DFT results

## CeRuAsO (P4/nmm)
MS-B86bl results
total magnetic moment per atom: 0.2 Bohr magnetons per atom

## VSnPtS6 (Cm), two-dimensional (2D) nanosheet, number of layers: 1
PBEsol results
total magnetic moment per atom: 0.1 Bohr magnetons per atom

## Rb2CdF2Cl2, thin film exposing the (100) face, ~9 Å thick, indexed on the ordered crystal's axes, outermost Cd replaced by Cu
r²SCAN results
total magnetic moment per atom: 0.1 Bohr magnetons per atom

## MoRu2Co (P-6m2), (11-20) slab, slab thickness = 8.1 Å
WC results
total magnetic moment per atom: 0.5 Bohr magnetons per atom